First-principles data

La<sub>2</sub>AsSe [R-3m], neutral As vacancy defect, calculated in a cell of 28 atoms by DFT (r2SCAN) -> DOS near E<sub>F</sub> (about ±0.4 eV) 0.476 states/eV per atom
nickel aluminate [I4<sub>1</sub>/amd], W replacing Ni, 1 in every 4 substituted by DFT-LDA -> DOS near E<sub>F</sub> (about ±0.4 eV) 0.568 states/eV per atom, spin polarization near the Fermi level -66.05 %, total magnetic moment per cell 4.028 μ_B, max. atomic spin moment m<sub>s</sub> 1.249 μ_B
Ir<sub>2</sub>Rh<sub>3</sub> [P-1], neutral Ir vacancy defect (next to 5 Ir and 7 Rh), calculated in a cell of 30 atoms by r²SCAN+SOC -> DOS near E<sub>F</sub> (about ±0.4 eV) 1.130 states/eV per atom
PtBi2 [P-3m1], neutral O interstitial, 27-atom cell by hybrid DFT (HSE06) -> DOS near E<sub>F</sub> (about ±0.4 eV) 0.427 states/eV per atom
V<sub>2</sub>MoSi [P4<sub>2</sub>/mmc], neutral Mo vacancy defect, calculated in a cell of 32 atoms by r²SCAN+D3(BJ)-ATM (remark: doubtful: the average over energy may be far from the value at the Fermi level itself, and can even change the other way) -> DOS near E<sub>F</sub> (about ±0.4 eV) 0.737 states/eV per atom
FeCoNiAl [F-43m], Mn replacing Co, 1 in every 8 substituted by DFT (r2SCAN) -> DOS near E<sub>F</sub> (about ±0.4 eV) 0.526 states/eV per atom, spin polarization near the Fermi level -42.95 %, max. atomic spin moment m<sub>s</sub> 3.156 μ_B
CaRh2GaSi [I4mm], Zn substituting for Si, 1 in 5 by hybrid DFT (HSE06) -> DOS near E<sub>F</sub> (about ±0.4 eV) 0.318 states/eV per atom
ZrNbAl4 [F-43m], neutral Nb vacancy, 24-atom cell by DFT (r2SCAN) -> DOS near E<sub>F</sub> (about ±0.4 eV) 0.505 states/eV per atom
Zr2Ni2Au [P4/mbm], W substituting for Zr, 1 in 12 by DFT (r2SCAN) -> DOS near E<sub>F</sub> (about ±0.4 eV) 0.667 states/eV per atom
silver gallium telluride [R3m] by DFT (PBEsol) (remark: doubtful: the average over energy may be far from the value at the Fermi level itself, and can even change the other way) -> DOS near E<sub>F</sub> (about ±0.4 eV) 0.270 states/eV per atom
Ta<sub>7</sub>PbW<sub>8</sub> [C2/m], distant pair by DFT (r2SCAN) -> DOS near E<sub>F</sub> (about ±0.4 eV) 0.650 states/eV per atom
BaSr2Cu [R3m], Sc substituting for Sr (site 1 of 2), 1 in 14 by DFT (r2SCAN) -> DOS near E<sub>F</sub> (about ±0.4 eV) 1.059 states/eV per atom
TiPtSi [P6<sub>3</sub>mc] by hybrid DFT (HSE06) -> DOS near E<sub>F</sub> (about ±0.4 eV) 0.252 states/eV per atom
Ti<sub>3</sub>Ta<sub>2</sub>NbRu<sub>6</sub> [I4/mmm] by hybrid DFT (HSE06) -> DOS near E<sub>F</sub> (about ±0.4 eV) 0.707 states/eV per atom
Mn5Si3-type Y<sub>5</sub>Si<sub>3</sub>, Sr replacing Y (15-fold site), 1 in every 20 substituted by hybrid DFT (HSE06) -> DOS near E<sub>F</sub> (about ±0.4 eV) 0.432 states/eV per atom
TaNiP [Pnma] by DFT (PBEsol) -> DOS near E<sub>F</sub> (about ±0.4 eV) 0.349 states/eV per atom
Ta<sub>4</sub>Ir<sub>5</sub>Zn [P4/mmm], neutral Zn vacancy defect, calculated in a cell of 40 atoms by DFT (PBEsol) -> DOS near E<sub>F</sub> (about ±0.4 eV) 0.763 states/eV per atom
Mg2C [P-3m1] by rev-vdW-DF2 -> DOS near E<sub>F</sub> (about ±0.4 eV) 0.315 states/eV per atom
Ga4PSb3 [P-43m] by PBEsol+D3(BJ) -> DOS near E<sub>F</sub> (about ±0.4 eV) 0.046 states/eV per atom
B2 TiCo [Pm-3m], Ag substituting for Ti, 25% Ag by DFT (PBEsol) -> DOS near E<sub>F</sub> (about ±0.4 eV) 0.777 states/eV per atom, total magnetic moment per cell 0.000 μ_B, max. atomic spin moment m<sub>s</sub> 0.000 μ_B
MoCrC2 [P-3m1] by vdW-DF3-opt1 -> DOS near E<sub>F</sub> (about ±0.4 eV) 0.506 states/eV per atom
Sc2SiTe [R-3m], As substituting for Si, 1 in 7 by OFR2 -> DOS near E<sub>F</sub> (about ±0.4 eV) 0.218 states/eV per atom
Mg4PtSn [R-3m], In substituting for Mg (10-fold site), 3.57% In by rev-vdW-DF2 (remark: doubtful: the k-mesh, or the interpolation on it, may be too coarse) -> DOS near E<sub>F</sub> (about ±0.4 eV) 0.353 states/eV per atom
La2Pt3NiGa4 [P-4m2], neutral Ni-on-Pt antisite (4-fold site), 30-atom cell by N12 -> DOS near E<sub>F</sub> (about ±0.4 eV) 0.715 states/eV per atom
VCuAl [I4mm] by DFT-LDA -> DOS near E<sub>F</sub> (about ±0.4 eV) 0.564 states/eV per atom
Hf<sub>2</sub>Mo<sub>3</sub>Si [P6<sub>3</sub>/mmc], neutral Si-on-Hf antisite, calculated in a cell of 36 atoms by r²SCAN+D3(BJ) -> DOS near E<sub>F</sub> (about ±0.4 eV) 0.638 states/eV per atom
Ag<sub>2</sub>AlTe<sub>3</sub> [Cc], neutral Al vacancy defect, calculated in a cell of 36 atoms by AM05 -> DOS near E<sub>F</sub> (about ±0.4 eV) 0.542 states/eV per atom
Ta<sub>4</sub>N<sub>5</sub> [I4/m] by DFT (PBEsol) -> DOS near E<sub>F</sub> (about ±0.4 eV) 0.200 states/eV per atom
Mg<sub>2</sub>Fe<sub>3</sub>P [R-3m], In replacing Mg, 12.5% In doping by DFT (PBEsol) (remark: not the ground state) -> DOS near E<sub>F</sub> (about ±0.4 eV) 0.745 states/eV per atom, spin polarization near the Fermi level -37.58 %, total magnetic moment per cell 18.5 μ_B, max. atomic spin moment m<sub>s</sub> 1.687 μ_B
MgIrZn<sub>2</sub>O<sub>6</sub> [R3], neutral Ir vacancy defect, calculated in a cell of 40 atoms by DFT (PBEsol) -> DOS near E<sub>F</sub> (about ±0.4 eV) 0.491 states/eV per atom
A15 V<sub>3</sub>Pd, Ga replacing Pd, 25% Ga doping by r²SCAN+SOC -> DOS near E<sub>F</sub> (about ±0.4 eV) 1.066 states/eV per atom
SrPd<sub>2</sub>Bi [R-3m], neutral Pd self-interstitial, calculated in a cell of 32 atoms by DFT (r2SCAN) -> DOS near E<sub>F</sub> (about ±0.4 eV) 0.427 states/eV per atom